Simulation summary

triclinic Tc$_4$O$_{11}$F$_6$ (P$\bar{1}$, no. 2)
functional: r²SCAN+rVV10
ΔH$_f$: -1.7 eV/atom

tetragonal Zr$_2$TcAl (P4/mmm, no. 123)
functional: r²SCAN
ΔH$_f$: -0.5 eV/atom

orthorhombic La$_2$CoBe$_3$ (Pmm2, no. 25)
functional: r²SCAN+rVV10
ΔH$_f$: 0.2 eV/atom

orthorhombic AgNbO$_3$ (silver niobate) (Ima2, no. 46)
functional: r²SCAN
ΔH$_f$: -2.1 eV/atom

tetragonal FrUTaO$_6$ (P4$_1$, no. 76)
functional: r²SCAN
ΔH$_f$: -3.1 eV/atom

Li2PdSn (F-43m)
functional: r²SCAN
ΔH$_f$: -0.6 eV/atom

B2 YbZn (Pm-3m)
functional: r²SCAN
ΔH$_f$: -0.4 eV/atom

cubic Cu$_3$I$_4$ (P$\bar{4}$3m, no. 215)
functional: r²SCAN+D4
ΔH$_f$: -0.2 eV/atom

AcAgPo2 (P21/c)
functional: r²SCAN
ΔH$_f$: -1.0 eV/atom

triclinic AgNbCl$_6$ (P1, no. 1)
functional: r²SCAN+rVV10
ΔH$_f$: -1.3 eV/atom

cubic Sr$_2$FeH$_6$ (Fm$\bar{3}$m, no. 225)
functional: r²SCAN
ΔH$_f$: -0.6 eV/atom

hexagonal Pt$_3$HgTl$_2$ (P6/mmm, no. 191)
functional: r²SCAN+rVV10
ΔH$_f$: -0.1 eV/atom

InGeF6 (R-3)
functional: r²SCAN+rVV10
ΔH$_f$: -2.6 eV/atom

trigonal BaCaIrH$_7$ (P3m1, no. 156)
functional: PBE
ΔH$_f$: -0.6 eV/atom

ICl (P63/m)
functional: r²SCAN+D4
ΔH$_f$: -0.2 eV/atom
expt.: ICl (α, P21/c): formation enthalpy -8.44 kcal/mol, or -0.183 eV/atom (298 K)

rhombohedral SrSiF$_6$ (strontium hexafluorosilicate) (R$\bar{3}$m, no. 166)
functional: r²SCAN+rVV10
ΔH$_f$: -3.9 eV/atom

Ag2WS4 (I-42m)
functional: r²SCAN+rVV10
ΔH$_f$: -0.3 eV/atom

tetragonal ThSb$_2$ (thorium diantimonide) (P4/nmm, no. 129)
functional: LDA
ΔH$_f$: -0.8 eV/atom

tetragonal CaSnTe$_2$ (P4/mmm, no. 123)
functional: r²SCAN+rVV10
ΔH$_f$: -1.1 eV/atom

orthorhombic Rh$_2$Sn (Pnma, no. 62)
functional: r²SCAN
ΔH$_f$: -0.4 eV/atom

IrSiAs (Pmn21)
functional: r²SCAN
ΔH$_f$: -0.5 eV/atom

OsIr3PtBe3 (P4mm)
functional: BEEF-vdW
ΔH$_f$: -0.5 eV/atom

rhombohedral Zn$_2$In(BO$_3$)I$_2$ (R3, no. 146)
functional: r²SCAN
ΔH$_f$: -1.5 eV/atom

Sc6OsBi2 (P-62m)
functional: r²SCAN
ΔH$_f$: -0.6 eV/atom